DFT results

Task: estimate the PET-OMat-S (machine-learned potential) result for tetragonal indium gallium aluminum arsenide (In4GaAl3As8) (space group P-4m2).
Answer: mean atomic volume 26.4 Å3/atom

Q: What does r2SCAN+D3(BJ) give for monoclinic Hf2S3Se (space group C2/m)?
A: The mean atomic volume is 23.7 Å3/atom.

Q: What does DFT-HSE06 give for orthorhombic hafnium zirconium nitride (Hf2ZrN) (space group Cmmm) (+1.2% uniaxial strain along [010])?
A: The mean atomic volume is 17.8 Å3/atom.

Task: estimate the PET-OMat-S (machine-learned potential) result for BaP3 (space group C2/m).
Answer: mean atomic volume 25.4 Å3/atom

Task: estimate the PET-OMat-S (machine-learned potential) result for cubic MgScCu4 intermetallic (space group F-43m).
Answer: mean atomic volume 14.6 Å3/atom

Q: What does DFT-PBEsol give for orthorhombic zirconium titanium ruthenium nitride (ZrTiRu2N4) (space group Pmmm)?
A: The mean atomic volume is 10.1 Å3/atom.

Task: estimate the rev-vdW-DF2 result for orthorhombic rubidium palladium arsenide (Rb2PdAs2) (space group Cmcm).
Answer: mean atomic volume 30.6 Å3/atom

Q: What does DFT-HSE06 give for La2FeCoO6 (space group R-3)?
A: The mean atomic volume is 11.4 Å3/atom.

Q: What does WC give for Rb2Li2ZrTe4 (space group C222)?
A: The mean atomic volume is 34.7 Å3/atom.

Q: What does DFT-PBEsol give for tetragonal niobium titanium antimonide (NbTiSb) (space group P4/nmm)?
A: The mean atomic volume is 18.5 Å3/atom.

Task: estimate the DFT-HSE06 result for rhombohedral MnCo4Ga3 intermetallic (space group R-3m) (remark: doubtful: the run may have ended in a false, metastable or unconverged electronic or spin state).
Answer: mean atomic volume 13.4 Å3/atom

Task: estimate the DFT-HSE06 result for orthorhombic Ta4CuAu2 intermetallic (space group Cmmm).
Answer: mean atomic volume 16.8 Å3/atom